Simulation summary

gas-phase reaction Sb(NEt2)3 → Sb(NHEt)(NEt2)2 + C2H4 by transition-state theory on CCSD(T)//PBE0-D3(BJ) (remark: not checked against measurements) → log10 of the HPL rate constant k∞ in s⁻¹ at 200 °C -15.6, log10 of the HPL rate constant k∞ in s⁻¹ at 300 °C -10.5, log10 of the HPL rate constant k∞ in s⁻¹ at 400 °C -7.0
gas-phase reaction Ga(iPr)3 → GaH(iPr)2 + propene by transition-state theory on CCSD(T)//PBE0-D3(BJ) (remark: not checked against measurements) → log10 of the HPL rate constant k∞ in s⁻¹ at 200 °C -2.3, log10 of the HPL rate constant k∞ in s⁻¹ at 300 °C 0.4, log10 of the HPL rate constant k∞ in s⁻¹ at 400 °C 2.4
gas-phase reaction Mo(O)Et4 → Mo(O)HEt3 + C2H4 by transition-state theory on r2SCAN-D4//ωB97M-V (remark: not checked against measurements) → log10 of the HPL rate constant k∞ in s⁻¹ at 200 °C 2.2, log10 of the HPL rate constant k∞ in s⁻¹ at 300 °C 4.0, log10 of the HPL rate constant k∞ in s⁻¹ at 400 °C 5.3
gas-phase reaction Si(iPr)4 → SiH(iPr)3 + propene by transition-state theory on r2SCAN-D4//PBE0-D3(BJ) (remark: not checked against measurements) → log10 of the HPL rate constant k∞ in s⁻¹ at 200 °C -24.6, log10 of the HPL rate constant k∞ in s⁻¹ at 300 °C -17.8, log10 of the HPL rate constant k∞ in s⁻¹ at 400 °C -13.1
the gas-phase reaction ZnH(NiPr2) → ZnH2 + iPrN=CMe2 by transition-state theory on ωB97M(2)//PBE0-D3(BJ) (remark: not checked against measurements) → log10 of the HPL rate constant k∞ in s⁻¹ at 200 °C -5.1, log10 of the HPL rate constant k∞ in s⁻¹ at 300 °C -1.8, log10 of the HPL rate constant k∞ in s⁻¹ at 400 °C 0.5
gas-phase reaction Ga(vinyl)Cl2 → GaHCl2 + C2H2 by transition-state theory on PBE0-D3(BJ) (remark: not checked against measurements) → log10 of the HPL rate constant k∞ in s⁻¹ at 200 °C -15.2, log10 of the HPL rate constant k∞ in s⁻¹ at 300 °C -10.2, log10 of the HPL rate constant k∞ in s⁻¹ at 400 °C -6.6
gas-phase reaction IrHF5 → IrF4 + HF by transition-state theory on ωB97M(2)//PBE0-D3(BJ) (remark: not checked against measurements; a lower saddle may have been missed) → log10 of the HPL rate constant k∞ in s⁻¹ at 200 °C 5.2, log10 of the HPL rate constant k∞ in s⁻¹ at 300 °C 6.7, log10 of the HPL rate constant k∞ in s⁻¹ at 400 °C 7.8
gas-phase reaction Mo(OMe)5 → MoH(OMe)4 + HCHO by transition-state theory on r2SCAN-D4//PBE0-D3(BJ) (remark: not checked against measurements; the saddle lies below the separated products) → log10 of the HPL rate constant k∞ in s⁻¹ at 200 °C -7.9, log10 of the HPL rate constant k∞ in s⁻¹ at 300 °C -4.2, log10 of the HPL rate constant k∞ in s⁻¹ at 400 °C -1.6
gas-phase reaction ZrCl3(OiPr) → ZrCl3(OH) + propene by transition-state theory on CCSD(T)//PBE0-D3(BJ) (remark: not checked against measurements) → log10 of the HPL rate constant k∞ in s⁻¹ at 200 °C -12.2, log10 of the HPL rate constant k∞ in s⁻¹ at 300 °C -7.7, log10 of the HPL rate constant k∞ in s⁻¹ at 400 °C -4.5
gas-phase reaction SnH3(iPr) → SnH2 + C3H8 by transition-state theory on ωB97M-V//PBE0-D3(BJ) (remark: not checked against measurements) → log10 of the HPL rate constant k∞ in s⁻¹ at 200 °C -11.7, log10 of the HPL rate constant k∞ in s⁻¹ at 300 °C -7.3, log10 of the HPL rate constant k∞ in s⁻¹ at 400 °C -4.2
gas-phase reaction BMe2(NEt2) → BHMe2 + EtN=CHMe by transition-state theory on ωB97M(2)//PBE0-D3(BJ) (remark: not checked against measurements) → log10 of the HPL rate constant k∞ in s⁻¹ at 200 °C -12.8, log10 of the HPL rate constant k∞ in s⁻¹ at 300 °C -8.2, log10 of the HPL rate constant k∞ in s⁻¹ at 400 °C -4.9
the gas-phase reaction InEt3 → InHEt2 + C2H4 by transition-state theory on ωB97M-V//PBE0-D3(BJ) (remark: not checked against measurements) → log10 of the HPL rate constant k∞ in s⁻¹ at 200 °C -3.8, log10 of the HPL rate constant k∞ in s⁻¹ at 300 °C -0.9, log10 of the HPL rate constant k∞ in s⁻¹ at 400 °C 1.1
gas-phase reaction Se(NMe2)2 → SeH(NMe2) + MeN=CH2 by transition-state theory on ωB97M-V//PBE0-D3(BJ) (remark: not checked against measurements) → log10 of the HPL rate constant k∞ in s⁻¹ at 200 °C -10.0, log10 of the HPL rate constant k∞ in s⁻¹ at 300 °C -5.8, log10 of the HPL rate constant k∞ in s⁻¹ at 400 °C -2.8
the gas-phase reaction BH2(NH2) → BH + NH3 by transition-state theory on ωB97M-V//PBE0-D3(BJ) (remark: not checked against measurements; the saddle lies below the separated products; the program warned about an electronic state) → log10 of the HPL rate constant k∞ in s⁻¹ at 200 °C -37.1, log10 of the HPL rate constant k∞ in s⁻¹ at 300 °C -27.6, log10 of the HPL rate constant k∞ in s⁻¹ at 400 °C -21.4
gas-phase reaction AsH2(NEtMe) → AsH2(NHMe) + C2H4 by transition-state theory on PBE0-D3(BJ) (remark: not checked against measurements) → log10 of the HPL rate constant k∞ in s⁻¹ at 200 °C -16.0, log10 of the HPL rate constant k∞ in s⁻¹ at 300 °C -10.9, log10 of the HPL rate constant k∞ in s⁻¹ at 400 °C -7.2
gas-phase reaction Mg(OtBu)2 → Mg(OH)(OtBu) + Me2C=CH2 by transition-state theory on PBE0-D3(BJ) (remark: not checked against measurements) → log10 of the HPL rate constant k∞ in s⁻¹ at 200 °C -14.0, log10 of the HPL rate constant k∞ in s⁻¹ at 300 °C -9.0, log10 of the HPL rate constant k∞ in s⁻¹ at 400 °C -5.5